Calculated properties

[DFT (PBE)] ordered Ta0.25Nb0.75 [Fm-3m, No. 225]: longitudinal speed of sound in a polycrystal = 4.682 km/s, transverse speed of sound in a polycrystal = 1.966 km/s, elastic Debye temperature = 251.8 K
[DFT (PBE)] boron nitride (BN) [F-43m, No. 216]: longitudinal speed of sound in a polycrystal = 15.97 km/s, transverse speed of sound in a polycrystal = 10.51 km/s, elastic Debye temperature = 1889 K [observed: longitudinal speed of sound 16420 m/s (zinc blende, average calculated from measured elastic moduli), transverse speed of sound 10780 m/s (zincblende, orientational average, from measured elastic moduli), Debye temperature 1700 K (zincblende)]